## MgZrAu₆ (C2/m)
DFT (r2SCAN) results
Re εr at 633 nm wavelength: -4.0
imaginary relative permittivity (2nk) at 633 nm: 21

## Pd₃Ag₂Sn (Cmmm)
DFT (r2SCAN) results
Re εr at 633 nm wavelength: -6.1
imaginary relative permittivity (2nk) at 633 nm: 15

## NiPtSi₂ (P2₁/m)
DFT (r2SCAN) results
Re εr at 633 nm wavelength: 6.6
imaginary relative permittivity (2nk) at 633 nm: 16

## EuNi₂ (Fd-3m)
DFT (r2SCAN) results
Re εr at 633 nm wavelength: -1.5
imaginary relative permittivity (2nk) at 633 nm: 23

## Sr2PdIn2Sn4 (I4/mmm)
DFT (r2SCAN) results
Re εr at 633 nm wavelength: -8.0
imaginary relative permittivity (2nk) at 633 nm: 23

## Ba₄AgZn (P4/mmm)
r2SCAN+rVV10 results
Re εr at 633 nm wavelength: -4.3
imaginary relative permittivity (2nk) at 633 nm: 8.5

## NiCu4Zn4 (I4/mmm)
DFT (r2SCAN) results
Re εr at 633 nm wavelength: -15
imaginary relative permittivity (2nk) at 633 nm: 15

## Ta₅Ga₃ (I4/mcm)
DFT (r2SCAN) results
Re εr at 633 nm wavelength: 4.8
imaginary relative permittivity (2nk) at 633 nm: 21

## La2ZnSn (P4/mmm)
DFT (r2SCAN) results
Re εr at 633 nm wavelength: -3.9
imaginary relative permittivity (2nk) at 633 nm: 21

## MgNiRh₄Al₂ (P4/mmm)
DFT (r2SCAN) results
Re εr at 633 nm wavelength: -3.3
imaginary relative permittivity (2nk) at 633 nm: 26

## Sc₂MgRh₄In (R-3m)
DFT (r2SCAN) results
Re εr at 633 nm wavelength: -4.7
imaginary relative permittivity (2nk) at 633 nm: 12

## ordered Ba₀.₅Ca₀.₅Ga₂ (Immm)
DFT (r2SCAN) results
Re εr at 633 nm wavelength: -2.3
imaginary relative permittivity (2nk) at 633 nm: 11

## Sr₂Au₂Ga (C2/c)
DFT (r2SCAN) results
Re εr at 633 nm wavelength: -10
imaginary relative permittivity (2nk) at 633 nm: 12

## Pa2RhC2 (I4/mmm)
DFT (r2SCAN) results
Re εr at 633 nm wavelength: 13
imaginary relative permittivity (2nk) at 633 nm: 19

## Ta₆CoGa₂ (P-62m)
DFT (r2SCAN) results
Re εr at 633 nm wavelength: 1.8
imaginary relative permittivity (2nk) at 633 nm: 24

## TiPtZn₂ (F-43m)
DFT (r2SCAN) results
Re εr at 633 nm wavelength: -1.3
imaginary relative permittivity (2nk) at 633 nm: 22